DFT results

| formula | symmetry | case | functional | remark | isotropic hyperfine constant a(²⁹Si) [MHz] | A_dip(²⁹Si) (A∥ = A_iso + 2A_dip) [MHz] |
|---|---|---|---|---|---|---|
| diamond cubic Si | - | Au at a substitutional site, charge 0, spin 1/2, about C1 symmetry, nucleus: Si with 4 Si at 2.35 to 2.36 Å, 3.81 Å from the atom with the most spin | r2SCAN on HSE06 geometries | not the lowest state that a search found; the ground state is unsure; the isotropic part lacks core polarization | -23.8 | -4.59 |
| 4H-SiC | - | pair made of a H interstitial and an O atom occupying a C lattice site, 4H polytype, charge 0, spin 1/2, on the quasi-cubic site of C, about C1 symmetry, nucleus: Si with 4 C at 1.88 to 1.89 Å, 2.96 Å from the atom with the most spin | PBEsol on HSE06 geometries | this charge is never the stable one; rough, as it's sensitive to the k-mesh; the isotropic part lacks core polarization | -12.7 | -1.81 |
| beta-Si3N4 | P63/m | Si on N's site next to a vacancy of N, charge -1, spin 1/2, on the N site with 3 Si at a mean 1.74 Å and the N site with 3 Si at a mean 1.74 Å, about C1 symmetry, nucleus: Si with 3 N at 1.74 to 1.78 Å and 1 Si at 2.21 Å, 4.73 Å from the atom with the most spin | HSE | this charge is never the stable one; the isotropic part lacks core polarization | -189 | -13.8 |
| α-quartz SiO2 | P3221 | vacancy of Si next to interstitial H, charge 0, spin 1/2, about C1 symmetry, nucleus: Si with 4 O at 1.60 to 1.62 Å, 3.6 Å from the atom with the most spin | r2SCAN on HSE06 geometries | the isotropic part lacks core polarization | -0.10 | -0.30 |